With DFT (PBEsol), we obtain for HfNbSi2C4 [P3m1] (+0.75% uniaxial strain along [0001]) a cell length a of 3.260 Å, a length of lattice vector c of 21.94 Å, a crystal density of 6.176 g/cm3, an average nearest-neighbour interatomic distance of 1.957 Å, a shortest Hf–neighbor distance in the first coordination shell of 2.073 Å and a longest Hf–neighbour distance in the first coordination sphere of 2.284 Å.

Calculations on ordered InSe$_{0.5}$S$_{0.5}$ [P$\bar{3}$m1] (P3m1 atomic arrangement with 0% mixed pairs) with PBE+D3(BJ) yield a crystal density of 5.071 g/cm3 and an average nearest-neighbour interatomic distance of 2.597 Å.

With TPSS, we obtain for NiMnP [P$\bar{6}$2m] (+3% (0001) biaxial strain) a D(E) averaged from about 0.2 eV below to about 0.2 eV above E$_F$ of 0.742 states/eV per atom, a spin polarisation of the electronic states near the Fermi level of -65.16 %, a largest on-site spin moment of 2.468 Bohr magnetons, a strain energy per atom of 16.21 meV/atom and an avg. in-plane stress (+ = tension) of 7.371 GPa.

With DFT (PBE), we obtain for NiBrI [R3m] (remark: doubtful: it includes the strain energy of another functional's geometry) a formation energy of -0.42 eV/atom.

With MACE-MPA-0 (machine-learned potential), we obtain for ordered GeS$_{0.5}$Te$_{0.5}$ [Cm] (-2.25% (100) biaxial strain) a V/N of 24.6 A^3/atom.

With PBEsol+D3(BJ), we obtain for In3PAs2 [Imm2] an isotropic shear modulus μ (Hill approximation) of 28.26 GPa, a Hill-averaged Young's modulus of 73.76 GPa, a ν$_H$ of 0.305, a Vickers hardness (empirical model) of 4.268 GPa, a longitudinal acoustic velocity (polycrystalline average) of 4.318 km s⁻¹ and a S-wave velocity of the polycrystalline material of 2.288 km s⁻¹.

With DFT (PBE), we obtain for ω-Ta [P6/mmm] a D(E) averaged from about 0.2 eV below to about 0.2 eV above E$_F$ of 1.024 states/eV per atom and a mean magnitude of the group velocity on the Fermi surface of 4.530 10⁵ m/s.

With HSE06@PBE, we obtain for HfS$_2$ [I4$_1$/amd] a calculated min. direct gap of 2.093 eV.

With r2SCAN meta-GGA, we obtain for Cr$_2$Mo$_5$ [Fmmm] a D(E) averaged from about 0.2 eV below to about 0.2 eV above E$_F$ of 0.661 states/eV per atom.

Calculations on La$_2$Li$_2$Si$_3$O$_{10}$ [I4/mmm] with DFT (PBEsol) yield a formation energy of -2.83 eV/atom.

Calculations on Hf$_2$Ba$_2$O$_5$S [I4/mmm] (-2.25% axial strain in the [110] direction) with HSE06@PBE yield a calculated min. direct gap of 3.330 eV.

With DFT (PBE), we obtain for SnTlCsF$_6$ [P3m1] a formation energy of -2.51 eV/atom.